Calculated properties

- Mg<sub>3</sub>HfZr<sub>2</sub>Ni<sub>6</sub> in Immm: PET-OMat-S (machine-learned potential) transverse speed of sound in a polycrystal 2.610 km/s, elastic Debye temperature 352.2 K
- InGaSSe<sub>2</sub> in Cc: HSE12s transverse speed of sound in a polycrystal 1.894 km/s, elastic Debye temperature 208.9 K
- CdZn<sub>3</sub>Te<sub>2</sub>Se<sub>2</sub> in Amm2: PBEsol transverse speed of sound in a polycrystal 1.970 km/s, elastic Debye temperature 220.3 K
- Ta<sub>2</sub>SbAsO<sub>10</sub> in P-4: PBEsol transverse speed of sound in a polycrystal 2.800 km/s, elastic Debye temperature 392.8 K
- Co<sub>3</sub>Pt<sub>6</sub>CuNi<sub>2</sub> in C2/m: EAM (force field) transverse speed of sound in a polycrystal 1.922 km/s, elastic Debye temperature 275.7 K
- Nb in Fd-3m: PBEsol transverse speed of sound in a polycrystal 2.427 km/s, elastic Debye temperature 309.8 K [experiment: Nb (Im-3m): transverse speed of sound = 2.092 km/s (293 K); Nb (bcc): Debye temperature = 275 K (mean value)]
- Pb<sub>3</sub>HgSeTe<sub>3</sub> in Amm2: HISS transverse speed of sound in a polycrystal 1.403 km/s, elastic Debye temperature 144.3 K
- RbKSe in Pnma: HSE12s transverse speed of sound in a polycrystal 1.701 km/s, elastic Debye temperature 170.3 K
- Ga<sub>2</sub>Al<sub>5</sub>As<sub>5</sub>P<sub>2</sub> in R3m: PBEsol transverse speed of sound in a polycrystal 3.327 km/s, elastic Debye temperature 392.7 K
- Ca2SiO4 in P21/m: PBEsol transverse speed of sound in a polycrystal 3.599 km/s, elastic Debye temperature 511.3 K
- LaGa<sub>2</sub>Cu<sub>3</sub>O<sub>6</sub> in C2/m: r2SCAN transverse speed of sound in a polycrystal 2.771 km/s, elastic Debye temperature 395.3 K
- Y<sub>6</sub>InBiCO in F-43m: MACE-MPA-0 (machine-learned potential) transverse speed of sound in a polycrystal 2.517 km/s, elastic Debye temperature 293.1 K
- LaLuY2O6 in Pm: SevenNet-l3i5 (machine-learned potential) transverse speed of sound in a polycrystal 2.416 km/s, elastic Debye temperature 333.3 K
- Ga<sub>2</sub>AlB<sub>2</sub>N<sub>5</sub> in Imm2: rVV10 transverse speed of sound in a polycrystal 5.502 km/s, elastic Debye temperature 869.5 K
- CsK3Pb4O6 in R3: MACE-MPA-0 (machine-learned potential) transverse speed of sound in a polycrystal 1.375 km/s, elastic Debye temperature 155.5 K
- PtZn<sub>3</sub> in Pmm2: LDA transverse speed of sound in a polycrystal 2.338 km/s, elastic Debye temperature 330.9 K
- ScTaO4 in C2/m: HSE06 transverse speed of sound in a polycrystal 3.189 km/s, elastic Debye temperature 446.9 K
- YLuO4 in C2/m: PBEsol transverse speed of sound in a polycrystal 3.010 km/s, elastic Debye temperature 434.7 K
- TaNb<sub>3</sub>Mo<sub>3</sub>Pt in Pmmm: MACE-MPA-0 (machine-learned potential) transverse speed of sound in a polycrystal 2.647 km/s, elastic Debye temperature 345.1 K
- LuCN<sub>2</sub>F in Cmcm: r2SCAN transverse speed of sound in a polycrystal 2.937 km/s, elastic Debye temperature 433.1 K
- InAl<sub>2</sub>P<sub>2</sub>Sb in Cm: PBEsol transverse speed of sound in a polycrystal 2.900 km/s, elastic Debye temperature 330.6 K
- Hf<sub>5</sub>Cr in P4/mmm: PBEsol transverse speed of sound in a polycrystal 1.803 km/s, elastic Debye temperature 223.1 K
- HfRhPdAg in Pmmm: PBEsol transverse speed of sound in a polycrystal 2.626 km/s, elastic Debye temperature 348.6 K
- Na<sub>2</sub>SnGeCl<sub>6</sub> in R3: PET-MAD-S 1.6 (machine-learned potential) transverse speed of sound in a polycrystal 1.251 km/s, elastic Debye temperature 132.8 K